Simulation summary

P on In's site next to Si on In's site in zinc-blende InP in F-43m (charge +2, spin 1/2, about Cs symmetry, nucleus: P with 1 P at 2.25 Å and 3 In at 2.63 to 2.66 Å, 4.29 Å from the atom with the most spin) was studied in PBEsol on HSE06 geometries (remark: the isotropic part lacks core polarization; in a test radical the isotropic part was over 25% off the all-electron value), where its isotropic ³¹P hyperfine coupling constant equals 88.9 MHz and its b(³¹P) (A∥ = a + 2b) equals 23.1 MHz.
Within RPBE on rescaled r²SCAN geometries, an isolated 3.22 nm thick (010) slab of zirconium disilicide in Cmcm, orthorhombic (21 atomic layers, Si termination top and bottom, bulk-truncated d12(Si–Zr) = 2.14 Å) (remark: not checked against measurements) is found to have an energy per atom relative to the bulk crystal at 0 K (excess atoms referenced to diamond-structure Si) of 0.115 eV atom⁻¹ and an excess energy normalized by nominal surface area (T = 0 K, extra atoms referred to diamond-phase Si) of 1.74 J/m^2.
Cr replacing Ga (Cr_Ga) in gallium monoarsenide (charge -1, spin 2, about Cs symmetry, nucleus: As with 3 Ga at 2.41 to 2.43 Å and 1 Cr at 2.51 Å, 2.51 Å from the atom with the most spin) was studied in PBEsol on HSE06 geometries, where its arsenic-75 quadrupolar coupling constant CQ equals -84.6 MHz and its site spin magnetisation (Voronoi-cell integration) equals 0.006 electrons.
the first transition state in the aqueous cleavage of the Ge-Si bond of Ge(SiH3)(OH)2-SiH3 (a cluster model of SiGe) by water (6 further explicit waters, in pure water, direct path with no adduct; at this point: Ge-O forms, Ge-Si breaks and H transfer) was studied in B3LYP-D4/C-PCM, where its Ge(central)–Si(leaving) bond length equals 3.378 Å, its magnitude of the imaginary wavenumber equals 49 1/cm, its interatomic distance r(Ge-O) for the developing bond equals 1.845 Å and its entering group–reaction centre–leaving group angle equals 75 deg.
Within r2SCAN meta-GGA, a Zn atom (bonded to 4 O; 3.63 Å from the defect) at an O vacancy holding two H (charge +2; as one H on metal and a hydroxyl; the missing O was bonded to 2 Ga and 1 Zn; nearest metals Ga at 1.9 Å, Ga at 1.9 Å, Ga at 2.9 Å, Zn at 3.0 Å and Zn at 3.3 Å) in a-GaZnO (Ga:Zn = 1:2) (remark: such values missed their lab check; a learned potential made the glass) is found to have a C_Q (e²qQ/h) of ⁶⁷Zn of 31.2 MHz and a quadrupolar asymmetry parameter ηQ of 0.74.
Within a mean-field microkinetic model on rev-vdW-DF2 (worse than guessing on published processes), thermally activated ALD of ruthenium on Ru(101̄5) using Ru(η6-C6H5Et)(η4-1,3-C6H8)/O₂ cycles (doses: 10 Pa for 2 s then 100 Pa for 10 s, with 5 s purges, PhEt: ethylbenzene, chd: 1,3-cyclohexadiene) (remark: this model missed its lab check; every site acts as a step edge in the model; the precursor already loosens a ligand as it lands; the model has no sink for the precursor's carbon, so any that stays limits growth; saturation is unsure, as dense layers rebuild the surface; no growth of Ru, with solid RuO2 favoured; that may be false, as this functional puts deposition too far uphill) is found to have a net growth per cycle (GPC) of Ru at 100 °C of 0.00 atoms/nm² and a net growth per cycle (GPC) of Ru at 200 °C of 0.00 atoms/nm².
Within r2SCAN meta-GGA, a Ga atom (neighbours O at 1.84, 1.84, 1.87 and 1.87 Å; nearest metal Ga at 2.92 Å; 2.0 Å from the defect) at an O vacancy (charge +2; the missing O was bonded to 3 Ga; nearest metals Ga at 1.8 Å, Ga at 2.0 Å, Ga at 2.4 Å, Ga at 3.2 Å and Ga at 3.2 Å) in a-GaZnO (Ga:Zn = 5:1) (remark: not checked against measurements; a learned potential made the glass; without the cell's charged background, about 0.2 eV higher per unit of positive charge; with the core hole its sign may differ) is found to have an initial-state gallium 1s core-electron binding energy minus its mean value in the film without defects of 0.45 eV and a defect-induced initial-state shift in the Ga 1s binding energy of the same atom of 0.25 eV.
Within r²SCAN+rVV10 on rescaled r²SCAN geometries, nitrogen trapped by the silicon vacancy in pentatitanium trisilicide in P6₃/mcm, hexagonal (N coordinated by 4 Ti, vacancy formation energy included, N referenced to N₂ gas and removed Si to elemental Si) (remark: not checked against measurements; a site further from the vacancy may bind it more) is found to have a dissolution energy neglecting zero-point vibrations of 1.04 eV and an E_sol incl. r2SCAN ZPE of 1.02 eV.
Na replacing Al (Na_Al) in sapphire (aluminum(III) oxide) (M_tot = 3 μ_B at q = +1, M_tot = 2 μ_B at q = 0) was studied in r2SCAN meta-GGA (remark: the spin is unsure; such energies were too low in their lab check), where its vertical PL energy, conduction band electron captured by the defect at q = +1 equals 6.34 eV and its vertical optical transition energy for hole ionization at q = +1 equals 0.82 eV.
Within PBEsol ΔSCF on r²SCAN+rVV10 geometries, an O atom (bonded to S, and to Zr of the surface) of intact adsorbed MeSO3H on surface-hydroxylated m-ZrO₂(1̄11) (4.5 OH_br/nm²) (adsorbed at a surface density of 0.75 × 10¹⁴ per cm²) (remark: not checked against measurements; at best metastable, as a reacted form is lower; a bond of the surface opens) is found to have an O 1s XPS chemical shift from O bound to S in gas-phase methanesulfonic acid (MSA) of -1.33 eV.
Within DD-r²SCAN, Sn on Si's site next to interstitial F in diamond cubic Si in Fd-3m (net spin 1 μB at charge 0 and 0 μB at charge -1, in a metastable form at charge 0) (remark: one charge is never the lowest (negative U); such barriers missed their lab check, and real ones can be far lower) is found to have an electron capture barrier from Marcus theory (initial charge state 0) of 0.78 eV and a hole capture barrier from Marcus theory (initial charge state -1) of 0.02 eV.
An N atom (in F2N; bonded to 2 F, and to Ge of the surface) of reacted NF3 (split into F2N (on Ge) and F (on Si)) on Si₀.₅Ge₀.₅(100) with every Si–Ge dimer saturated by OH (on Si) and H (on Ge), adjacent dimers in a row oppositely oriented (adsorbed at a surface density of 0.82 × 10¹⁴ per cm²) was studied in PBEsol ΔSCF on r²SCAN+rVV10 geometries (remark: one random arrangement of the alloy; other products may be lower; less sure, as electrons probably drifted into a level that the hole pulls down), where its N 1s core-level binding energy (CLBE, from the surface's pre-adsorption vacuum level, aligned to one measured peak) equals 406.27 eV.
Ga-on-As substitution close to the Al₂O₃/In₀.₅Ga₀.₅As(001) interface, In₀.₅Ga₀.₅As cation-terminated (2.6 Å into the In0.5Ga0.5As from interface 1, the upper cation-terminated (001) face of In0.5Ga0.5As against Al2O3, at a site bonded to 2 Ga + 2 In, Fermi level at the VBM of In0.5Ga0.5As, against α-Ga and grey As) was studied in HISS (remark: one site in one model; includes a wider rearrangement of the stack; a hybrid's energy for a metal is a doubtful reference; not checked against measurements), where its formation energy, charge state -1 equals 2.64 eV.
A Br atom (bonded to Hf; one of 4 alike) of intact adsorbed HfBr4 on (0001) face of beta-Si₃N₄ with surface densities of 6.0 nm⁻² F and 6.0 nm⁻² NH (adsorbed at a surface density of 0.67 × 10¹⁴ per cm²) was studied in r²SCAN ΔSCF on r²SCAN+rVV10 geometries (remark: not checked against measurements), where its Br 3d5/2 binding energy minus that of Br bonded to Hf in gaseous HfBr₄ equals -1.31 eV, its Br 3d5/2 BE shift, initial-state part (reference: Br bonded to Hf in gas-phase HfBr₄) equals -0.45 eV and its final-state term of ΔBE(Br 3d5/2) vs. gas-phase HfBr₄ (reference Br bonded to Hf) equals -0.86 eV.
Within r2SCAN meta-GGA, a vacant O site near the interface of SiO₂ on both polar faces of GaN (amorphous SiO₂ on GaN(0001) (Ga face), interface no. 1, 2.5 Å from the interface into the SiO₂) (remark: one site in one model; shallow levels aren't counted; the defect moves or rebonds away from this site) is found to have a charge state with minimum formation energy at the GaN VBM of 2 e and a q (EF at GaN CBM) of 0.00 e.
An In atom (neighbours O at 2.06, 2.08, 2.11, 2.12 and 2.23 Å; nearest metal Zn at 3.19 Å) in amorphous In-Ga-Zn-O (In:Ga:Zn = 1:3:6) (undefected host, quenched structure no. 5) was studied in r2SCAN meta-GGA (remark: not checked against measurements; a learned potential made the glass), where its initial-state indium 1s core-electron binding energy minus its mean value in the film without defects equals -0.05 eV.